Simulation summary

## clean (111) surface of copper, one impact of a neutral 25 eV H atom, normally incident, aimed 0.71 Å from one top-layer Cu atom and 1.90 Å from another, substrate temperature 0 K, depths relative to the highest substrate atom, negative above it
r²SCAN molecular dynamics results
remark: one trajectory, not a mean; leaves out the loss to the electrons, which may be larger
distance from the projectile to its nearest atom (at 5.7 fs): 1.40 Å
distance from the projectile to its nearest atom (at 6.6 fs): 1.27 Å
distance from the projectile to its nearest atom (at 12 fs): 1.37 Å
distance from the projectile to its nearest atom (at 16.8 fs): 0.91 Å
distance from the projectile to its nearest atom (at 21.7 fs): 0.93 Å
distance from the projectile to its nearest atom (at 23.5 fs): 0.82 Å

## clean (100) surface of tungsten, one impact of a neutral 8 eV He atom, incidence: normal, impact parameters: 1.18 Å (first-layer W) and 1.37 Å (W, 1.5 Å deep), slab temperature: 0 K, depth origin: topmost host atom, positive downward
r²SCAN molecular dynamics results
remark: one trajectory, not a mean
distance from the projectile to its nearest atom (at 0.7 fs): 3.48 Å
distance from the projectile to its nearest atom (at 4 fs): 2.88 Å
distance from the projectile to its nearest atom (at 7.3 fs): 2.30 Å
distance from the projectile to its nearest atom (at 10.8 fs): 1.78 Å
distance from the projectile to its nearest atom (at 14.6 fs): 1.44 Å
distance from the projectile to its nearest atom (at 19.1 fs): 1.73 Å

## bare Pt(111), one impact of a neutral 6.8 eV Xe atom, incident at 45° from the normal, on a line that passes 1.61 Å from Pt at the top and 1.20 Å from Pt at the top, slab at 0 K, depths below the host's highest atom, negative above it
r²SCAN molecular dynamics results
remark: one trajectory, not a mean
distance from the projectile to its nearest atom (at 1.3 fs): 4.45 Å
distance from the projectile to its nearest atom (at 24 fs): 3.90 Å
distance from the projectile to its nearest atom (at 44.4 fs): 3.36 Å
distance from the projectile to its nearest atom (at 64.8 fs): 2.86 Å
distance from the projectile to its nearest atom (at 85.6 fs): 2.46 Å
distance from the projectile to its nearest atom (at 103.6 fs): 2.31 Å

## (100)-oriented Si slab with a 2×1 reconstruction and every dimer atom singly terminated by Cl, one impact of a neutral 5 eV Cl atom, incident along the normal, aimed at a point 0.1 Å from the highest Si atom, on a line that passes 0.75 Å from Cl 1.9 Å above the top and 0.10 Å from Si at the top, slab at 0 K, depths below the host's highest atom, negative above it
r²SCAN molecular dynamics results
remark: one trajectory, not a mean
distance from the projectile to its nearest atom (at 88.4 fs): 2.54 Å
distance from the projectile to its nearest atom (at 129.9 fs): 2.52 Å
distance from the projectile to its nearest atom (at 171.9 fs): 3.11 Å
distance from the projectile to its nearest atom (at 213.7 fs): 2.54 Å
distance from the projectile to its nearest atom (at 285.3 fs): 2.50 Å
distance from the projectile to its nearest atom (at 324.3 fs): 1.99 Å

## structurally rearranged amorphous Si3N4 surface bearing NH2 and NH groups, one impact of a neutral 5 eV H atom, θ = 0° from the surface normal, impact parameter b = 1.12 Å (N, depth 4.2 Å) and 0.41 Å (Si, depth 5.2 Å), T_slab = 0 K, depth = 0 at the topmost host atom, negative above
r²SCAN molecular dynamics results
remark: one trajectory, not a mean; a learned potential made the glass
distance from the projectile to its nearest atom (at 12.5 fs): 1.73 Å
distance from the projectile to its nearest atom (at 14.6 fs): 1.33 Å
distance from the projectile to its nearest atom (at 18.1 fs): 1.16 Å
distance from the projectile to its nearest atom (at 23.1 fs): 1.54 Å
distance from the projectile to its nearest atom (at 34.5 fs): 1.18 Å
distance from the projectile to its nearest atom (at 46.3 fs): 1.60 Å

## bare m-HfO2(-111) surface, one impact of a neutral 15 eV Ar atom, θ = 0° from the surface normal, impact parameter b = 0.80 Å (O, depth 1.2 Å) and 1.59 Å (Hf, depth 1.2 Å), T_slab = 0 K, depth = 0 at the topmost host atom, negative above
r²SCAN molecular dynamics results
remark: one trajectory, not a mean
distance from the projectile to its nearest atom (at 53.2 fs): 2.18 Å
distance from the projectile to its nearest atom (at 75.5 fs): 2.28 Å
distance from the projectile to its nearest atom (at 114.5 fs): 3.05 Å
distance from the projectile to its nearest atom (at 132.5 fs): 3.23 Å
distance from the projectile to its nearest atom (at 150.5 fs): 3.71 Å
distance from the projectile to its nearest atom (at 186 fs): 4.14 Å

## free sheet of graphene, one impact of a neutral 35 eV Ar atom, incident perpendicular to a 0 K slab, targeted 0.1 Å from the middle of the widest opening between the top atoms, undeflected path passing 1.32 Å from one top C atom and 1.36 Å from another, depths positive below and negative above the uppermost host atom
r²SCAN molecular dynamics results
remark: one trajectory, not a mean
distance from the projectile to its nearest atom (at 62.7 fs): 3.27 Å
distance from the projectile to its nearest atom (at 85.6 fs): 3.45 Å
distance from the projectile to its nearest atom (at 108.9 fs): 3.84 Å

## clean Si0.5Ge0.5(100)-p(2×2) surface with buckled dimers, one impact of a neutral 25 eV Ar atom, incident along the normal, aimed at a point 0.1 Å from the middle of the widest gap between the top atoms, on a line that passes 0.51 Å from Ge 2.9 Å below the top and 1.52 Å from Ge 4.3 Å below the top, slab at 0 K, depths below the host's highest atom, negative above it
r²SCAN molecular dynamics results
remark: one trajectory, not a mean
distance from the projectile to its nearest atom (at 1.2 fs): 3.89 Å
distance from the projectile to its nearest atom (at 7.1 fs): 3.56 Å
distance from the projectile to its nearest atom (at 13 fs): 3.04 Å
distance from the projectile to its nearest atom (at 19 fs): 2.60 Å
distance from the projectile to its nearest atom (at 25.2 fs): 2.26 Å
distance from the projectile to its nearest atom (at 32.2 fs): 1.92 Å

## non-crystalline SiO2 having 1.4 free OH groups per nm² of surface, one impact of a neutral 50 eV Ar atom, incident at 30° from the normal, on a line that passes 1.84 Å from O 1.0 Å below the top and 1.53 Å from O 2.8 Å below the top, slab at 0 K, depths below the host's highest atom, negative above it
r²SCAN molecular dynamics results
remark: one trajectory, not a mean; a learned potential made the glass
distance from the projectile to its nearest atom (at 26.4 fs): 2.17 Å
distance from the projectile to its nearest atom (at 30.8 fs): 2.04 Å
distance from the projectile to its nearest atom (at 48.3 fs): 2.12 Å
distance from the projectile to its nearest atom (at 69.2 fs): 2.03 Å
distance from the projectile to its nearest atom (at 80.6 fs): 1.63 Å
distance from the projectile to its nearest atom (at 93.1 fs): 2.33 Å